First-principles data

Q: What does DFT (LDA) give for CoI2 [P-3m1]?
A: The stiffness matrix element C11 is 108.8 GPa, the stiffness matrix element C12 is 40.11 GPa, the stiffness matrix element C13 is 25.01 GPa, the stiffness matrix element C33 is 45.71 GPa, the stiffness matrix element C44 is 16.61 GPa and the Poisson's ratio (Hill) is 0.279.

Q: What does DFT (r2SCAN) give for Pb2CGe [P-4m2]?
A: The volume per atom is 25.3 Å³/atom.